Calculated properties

1. amorphous SiO$_{2}$ with a methylated surface, used as a model of SiOCH, having 2.8 Si-CH$_{3}$ and 1.4 OH per square nanometer, methanethiol adsorbed, supercell area of 1.45 nm²: r2SCAN+rVV10 (remark: not checked against measurements; one patch of a glass that a learned potential made; the slab may have a lower form) non-dissociative adsorption energy (negative if bound) -0.55 eV